1. MoBO3 in No. 63: r2SCAN+U average volume per atom 10.6 A^3/atom
2. (OF2)(PF5) in Pm: r2SCAN+rVV10 average volume per atom 13.6 A^3/atom